crystal	space group	case	functional	remark	result	observed
C6GeSi5Sn2	R3m	-	SG4	-	density of states within about 0.4 eV of the Fermi level 0.098 states/eV per atom	-
lead iron niobium oxide Pb2FeNbO6	Fm-3m	+2.4% [110] uniaxial strain	HSE06	not the ground state	density 8.533 g/cm³; mean distance to the nearest neighbour 2.143 Å; shortest distance from Fe to its first shell of neighbours 1.991 Å; longest distance from Fe to its first shell of neighbours 2.042 Å; mean transverse strain -0.658 %	unstrained PbNb0.5Fe0.5O3 (alloy, rhombohedral perovskite, R3m): density 8.47 g/cm³ (ceramic, 298 K, X-ray density, X-ray diffraction)
TaVSSe3	P3m1	on the lattice of TaSnSSe3	BEEF-vdW	-	magnetic moment 0.19 μB per atom	-
In2Ga2Al3P7	R3m	-	r2SCAN	-	theoretical band gap 1.41 eV	-
NiNa2Mn2O6	R3	-	HSE06	-	theoretical band gap 3.30 eV	-
potassium scandium sulfide KScS2	P63/mmc	-	DD-PBE0	-	theoretical smallest direct gap 4.024 eV	-
Ir-Pt-Cu compound Ir3Pt4Cu	P4/mmm	same cell size and shape as Co3Pt4Cu	r2SCAN	-	bulk modulus 424 GPa	-
Ca3Mg	Cmcm	-0.75% uniaxial strain along [001]	MEAM (force field)	-	volume 36.9 Å³ per atom	-
Rh-Au-Cu compound RhAuCu4	Pmmm	+3% biaxial strain in (001), no Poisson relaxation	r2SCAN	-	mean distance to the nearest neighbour 2.622 Å; shortest distance from Au to its first shell of neighbours 2.720 Å; longest distance from Au to its first shell of neighbours 2.846 Å	-
cadmium tin oxide Cd6SnO8	Fm-3m	2 GPa	mBEEF	-	volume 13.8 Å³ per atom	-
TiCu2Al	P4/mmm	-	r2SCAN	-	magnetic moment 0.23 μB per atom	-
O11Sb4Ta2	P-1	(001)-plane biaxial strain: +1.5%	HSE06	-	theoretical band gap 3.82 eV	-
La-Au-Cu compound La2AuCu	Pmc21	-	HSEsol	-	density of states within about 0.2 eV of the Fermi level 0.410 states/eV per atom	-
Fe2PtCo2NiGa2	P-4m2	-	PBEsol+DMFT	-	largest lasting moment of a d shell in the paramagnet 2.443 μB; largest instantaneous moment of a d shell 2.682 μB	-
AlAsGa2P2	I4/mmm	-	PET-OMAD-S (machine-learned potential)	-	formation energy -0.13 eV per atom	-
Hf-Zr-Ti-Mn compound HfZrTi6Mn4	I4/mmm	15 GPa	r2SCAN	-	change in volume -8.697 %	-